DFT results

N on O's site near the interface of amorphous HfO2 on amorphous InGaZn4O7, 5.5 Å into the amorphous HfO2 from interface 2, at a site bonded to 4 Hf
functional: HSE
remark: one site in one model; one charge is only metastable; includes a wider rearrangement of the stack; not converged with the cell's size; this method missed its lab check; includes rebonding
vertical charge transition level above the VBM of amorphous InGaZn4O7 (charge +3 → +4): 0.16 eV
E(q = +4, geometry of q = +3) − E(q = +4, relaxed geometry): 2.43 eV
mass-weighted displacement ΔQ between charge states +4 and +3: 33.0 amu^½ Å

N_O near the a-Al2O3/a-InGaZn4O7 interface, 2.3 Å into the amorphous Al2O3 from interface 1, at a site bonded to 4 Al
functional: HSE
remark: one site in one model; the glass itself may hold the carrier; includes a wider rearrangement of the stack; not converged with the cell's size; this method missed its lab check; includes rebonding
vertical charge transition level above the VBM of amorphous InGaZn4O7 (charge +5 → +4): 2.24 eV
E(q = +4, geometry of q = +5) − E(q = +4, relaxed geometry): 1.80 eV
mass-weighted displacement ΔQ between charge states +5 and +4: 3.9 amu^½ Å